DFT results

WMoS2Te2, neutral tungsten vacancy defect (Vac_W) in a sheet, 36-atom supercell by HSE12s (remark: doubtful) -> calculated largest energy gap near the Fermi level 0.451 eV
NbIrCo2 [P4/mmm], neutral niobium vacancy defect (Vac_Nb), 32-atom supercell by BLYP -> DOS within ~0.4 eV of EF 1.117 states/eV per atom
CrAu4 [I4/m] by PBEsol -> total magnetic moment per atom 0.7 μB per atom
Ba2ZnSb2 [Cmc2_1] by vdW-DF-cx (remark: doubtful: it includes the strain energy of another functional's geometry) -> E_f -0.9 eV atom⁻¹